DFT results

- Ba3Au2In7 (R-3m): DFT-HSE06 N(E) within ~0.4 eV of EF 0.424 states/eV per atom
- monoclinic Zn2AgCu3Sr4 (Cm, no. 8): DFT-PBEsol N(E) within ~0.4 eV of EF 0.545 states/eV per atom, G_VRH 17.77 GPa, E_VRH 46.12 GPa, highest zone-center phonon frequency of the computed cell 223.9 cm-1, enthalpy of mixing ΔH_mix from the Immm end members Sr2Cu2Zn and Sr2Ag2Zn 0.270 meV per atom, polycrystalline Poisson's ratio ν (Hill average) 0.298
- Ca2Pt7CuP3 (I-4m2), neutral Cu interstitial, 26-atom cell: r2SCAN+SOC N(E) within ~0.4 eV of EF 0.400 states/eV per atom
- monoclinic ZrScSr2O6 (P2_1/c, no. 14), point defect Sr_{Sc}^{0}, calculated in a cell of 40 atoms: DFT-HSE06 N(E) within ~0.4 eV of EF 0.577 states/eV per atom
- orthorhombic Al3Cu2Sr (Cmcm, no. 63), point defect Ga_{Al} (7-fold site), sublattice concentration 1/12: HSEsol N(E) within ~0.4 eV of EF 0.180 states/eV per atom
- GaMo2C MAX phase (P6_3/mmc, no. 194), point defect Sn_{Ga}, sublattice concentration 1/8: DFT (LDA) N(E) within ~0.4 eV of EF 0.600 states/eV per atom
- rhombohedral Zr4C2NO (R-3m, no. 166), point defect V_{N}^{0}, calculated in a cell of 32 atoms: DFT-PBEsol N(E) within ~0.4 eV of EF 0.288 states/eV per atom
- AlZr3C2 MAX phase, point defect S_{C}, sublattice concentration 1/12: r2SCAN+D3(BJ)+SOC N(E) within ~0.4 eV of EF 0.285 states/eV per atom